First-principles data

* BaH2 (Pnma): GGA-PBEsol computed E$_{g}$^dir 3.138 eV
* orthorhombic GeSc$_{2}$Se$_{2}$Te$_{2}$ (Pmm2), -0.75% (010) biaxial strain: GGA-PBE (remark: doubtful: the gap is so narrow that the bands may be crossed or inverted) computed E$_{g}$^dir 0.347 eV
* trigonal ordered ZnS$_{0.5}$Se$_{0.5}$ (P3m1): GGA-PBE computed E$_{g}$^dir 1.394 eV
* WMoSe2Te2 (P3m1): r2SCAN+rVV10 computed E$_{g}$^dir 1.216 eV